Computed values

With r2SCAN+rVV10, we obtain for polar orthorhombic (Pca21) ZrO2 (coherently strained (101) film, +3% biaxial, single ferroelectric domain, 1-axis long, 3-axis parallel to the fluorite-referenced polarization) (remark: not checked against measurements; functionals disagree widely) a piezoelectric charge constant d33,f of a clamped film, perpendicular to the film plane of -2.03 pm/V. Calculations on adsorbed CH2CHC on Co/Si-terminated CoSi(100) with rev-vdW-DF2 (remark: this method missed its lab check) yield a formation energy relative to CH4(g) and H2(g) of 3.20 eV.